Computed values

* GaAs (F-43m) with Zn on 3.12% of the Ga sites (6.9×10²⁰ cm⁻³), periodic array of neutral dopants, at the undoped r2SCAN lattice, no spin-orbit coupling: DFT-r2SCAN (remark: not checked against measurements) calculated band gap of the undoped host 0.926 eV
* amorphous SiOCN network in which 11% of the atoms are hydrogen (simulation cell Si40O40N18C10H14), reaction Si-C + HF → Si-F + H-C of one molecule with one Si-C bond, at one 1.84 Å bond picked for a low transition state, with the attacked Si bonded to 2 O, 1 N and 1 C, and the leaving C to 4 Si at angles of 96°, 103° and 119° to the bond: r2SCAN+rVV10 (remark: the glass is a bond-switching model; other bonds change too; the highest of 2 saddles; the H passes by way of another atom; a higher saddle may lie on the way) zero-point correction to the transition-state energy (relative to the free gas and the empty glass) 0.07 eV
* O at the asymmetric 61.9° grain boundary (1 -5 5)/(-7 -1 1) (Σ17) in fluorite CoSi2, lowest-energy configuration from the search, coverage 3.96 nm⁻²: DFT-r2SCAN (remark: the solute changed the boundary's structure; a lower structure may exist; without spin, though a magnetic state lies lower) shortest O-Si distance 1.66 Å, mean Bader charge of the O solute atoms -1.70 e, mean Voronoi volume of the O solute atoms 12.6 Å³
* h-BN-like Ga0.75Sc0.25N with 4.17% Gd substitution on the cation sublattice, layers constrained to be planar, fully relaxed Ga34Sc12Gd2N48 supercell, one special quasi-random structure: DFT-PBEsol (remark: not checked against measurements) lattice constant a 3.448 Å, lattice constant c 4.593 Å
* Si in place of Hf at the 180° domain wall on (100) in polar orthorhombic (Pca21) HfO2, with the tetragonal pattern kept and the polar layers in register, charge 0, defect at (0, 0, 0) of the non-polar parent's cell, one defect per 51 Å² of wall: r2SCAN+rVV10 (remark: not checked against measurements) size of its energy difference between the two domains 0.008 eV
* SiH2Br2 adsorbed on Si/Ti-terminated C54-TiSi2(131) (axes a < b < c): rev-vdW-DF2 (remark: this method missed its lab check; an adsorbate has partly split; some starts fell apart, so it may be short-lived) adsorption energy (negative if bound) -2.00 eV, formation energy (against HBr(g), SiH4(g) and H2(g)) -3.52 eV
* HfCl4···Si(OH)(NH2)3 reactant complex leading to Hf(OSi(NH2)3)Cl3 and HCl in the gas phase, singlet; second reactant: a molecular model of a silanol on nitride; surface modeled: silicon nitride: ωB97M-V//ωB97X-D3(BJ) (remark: not checked against measurements) enthalpy at 298 K relative to the separated reactants -138.7 kJ/mol
* zinc-blende InP (space group F-43m), Mg migration by the interstitial mechanism, path: the lowest for long-range travel, charge +2: DFT-r2SCAN (remark: this method missed its lab check) migration barrier at a hydrostatic volume change of -1.5% 1.023 eV, migration barrier at a hydrostatic volume change of +1.5% 0.998 eV, migration barrier at -2% biaxial strain in the (001) plane in the most favourable orientation 1.016 eV, migration barrier at +2% biaxial strain in the (001) plane in the most favourable orientation 0.984 eV, migration barrier at -1% strain under uniaxial stress along [110] in the most favourable orientation 1.002 eV, migration barrier at +1% strain under uniaxial stress along [110] in the most favourable orientation 0.996 eV
* Cl2(ads) on clean Mo(110), coverage 0.89 per nm², reacted: split into 2 × Cl (on Mo), 1 Cl-Cl bond opened: r2SCAN+rVV10 (remark: this method missed its lab check) reactive adsorption energy from the gas (negative if exothermic) -6.58 eV
* Rh(CH2CHCH2)* + O* -> Rh* + CH2CH(CH2)O* on rhodium(211): r2SCAN+rVV10//rev-vdW-DF2 (remark: the same calculation in rev-vdW-DF2 missed its lab check; the slab's lower magnetic state isn't used) activation barrier from the separately adsorbed reactants 2.02 eV
* decomposition SiCl2I2* → SiCl2I* + I* over Si-terminated IrSi(011), indexed with b < a < c: r2SCAN+rVV10//rev-vdW-DF2 (remark: the same calculation in rev-vdW-DF2 missed its lab check; DFT didn't follow the whole path) activation barrier from the adsorbed reactant 0.15 eV, energy of the transition state relative to the gas-phase reactant -0.73 eV
* ZrO2 (space group Pca21), B on Zr's site: DD-RSH-CAM (remark: this method missed its lab check) lowest stable charge -1 e